First-principles data

r2SCAN+U gives red-phase NaCoPO4 a computed smallest valence-to-conduction band separation at the same k-point of 3.70 eV. DFT-HSE06 predicts that Y(ClO4)3 (space group P6_3/m) has a computed smallest valence-to-conduction band separation at the same k-point of 7.34 eV and a computed band gap with SOC of 7.33 eV. DFT-r2SCAN gives Pb2ZnTeO6 (space group C2/m) a computed smallest valence-to-conduction band separation at the same k-point of 2.47 eV and a computed band gap with SOC of 2.02 eV. DFT-HSE06 gives C30H10Eu4O26 (space group P-1) a computed smallest valence-to-conduction band separation at the same k-point of 2.18 eV.